With RPBE//rev-vdW-DF2, we obtain for HCO(ads) on Rh(211) with an initial EtCp coverage of 1.7 per nm² (lateral cell area: 1.78 nm²) (remark: the same calculation in rev-vdW-DF2 missed its lab check on clean surfaces) a formation energy (gas-phase references: CH4, H2O, H2) of 1.53 eV.